* grain boundary diffusion of C along the Σ5 (210)[001] symmetric tilt grain boundary in fcc Rh: RPBE (remark: the same calculation in r2SCAN missed its lab check) relative stability of substitutional C (energy above the lowest-energy C state there) 1.23 eV, ΔE(C_i) relative to the most stable C state there 0.00 eV